Compound	Symmetry	Case	Method	Remark	Result
cubic germanium	Fd-3m	(111) cleavage with H occupying interstitial sites on the fracture plane, 7.16 H atoms/nm² (1 per primitive in-plane cell), charge-neutral supercell, cleaved between atomic layers 2.46 Å apart	r2SCAN meta-GGA	the electronic state may change as the cut opens; the guests' form in the crystal is probably only metastable	rigid separation energy (at a rigid opening of 2.2 Å) 0.532 J/m²; rigid separation energy (rigidly separated, far apart) 0.557 J/m²
Cu	Fm-3m	cleavage through a sheet of Sn on Cu sites in the (110) plane, 2.77 Sn per nm² or 1 per 4 primitive cells of the plane, neutral cell, cut between atomic planes 1.26 Å apart	r2SCAN meta-GGA	-	rigid separation energy (rigidly separated, far apart) 3.166 J/m²
cubic magnesium oxide	Fm-3m	cleavage along the (311) plane, cleaved between atomic layers 0.63 Å apart, one surface O-terminated and the other Mg-terminated	r2SCAN meta-GGA	may depend on the slab's thickness	rigid separation energy (rigidly separated, far apart) 8.095 J/m²
tetragonal magnesium fluoride	P42/mnm	cleavage along the (110) plane, rutile structure, cleaved between atomic layers 0.69 Å apart, both surfaces F-terminated	r2SCAN meta-GGA	-	rigid separation energy (at a rigid opening of 1.05 Å) 1.238 J/m²; rigid separation energy (at a rigid opening of 1.4 Å) 1.495 J/m²; rigid separation energy (at a rigid opening of 1.9 Å) 1.714 J/m²; rigid separation energy (at a rigid opening of 2.6 Å) 1.862 J/m²; rigid separation energy (at a rigid opening of 3.6 Å) 1.944 J/m²; rigid separation energy (rigidly separated, far apart) 1.992 J/m²